With r2SCAN+rVV10+SOC, we obtain for the point defect W(Mo) in ZnPd6Mo (space group P4/mmm, No. 123) (1 in 4) a substitution energy of 0.0 eV.

Calculations on the point defect V(Rb)^{0} (site 2 of 2) in Rb2O (rubidium(I) oxide) (space group R-3m, No. 166) (24-atom cell) with DFT-PBEsol yield a net spin moment of the cell of 1 μB and a largest spin moment on one atom of 0.226 μB.

With DFT-PBEsol, we obtain for Sn4Cu4Au3Pd (space group I4mm, No. 107) an energy of mixing from PdCuSn and AuCuSn in the P4/nmm structure of 1.408 meV/atom.

Calculations on a (11-20) film of AgInSe2 (about 9 Å thick (on the ordered crystal's own axes), with Te for the outermost Se) with DFT-HSE06 yield an electron affinity of 4.4 eV.

Calculations on the point defect Ag(Zr) in 1T-zirconium(IV) telluride (space group P-3m1, No. 164) (1 in 9) with DFT (LDA) (remark: doubtful: it includes the strain energy of another functional's geometry) yield a substitution energy of 3.9 eV.

With PET-OMat-S (machine-learned potential), we obtain for Nb substituting for Ti in MgTiPt6 (space group P4/mmm) (1 in 4) a substitution energy of 0.7 eV.

With SG4, we obtain for Ni3Cu3Sb2 (space group Fmmm, No. 69) (remark: doubtful: the cell and its end members may not have kept one structure) an energy of mixing from Ni3Sb and Cu3Sb in the Pm-3m structure of 10.21 meV/atom.

Calculations on NiSr2Ge2 (space group C2/m, No. 12) with r2SCAN+SOC yield a density of states within about 0.2 eV of the Fermi level of 0.621 states/eV per atom.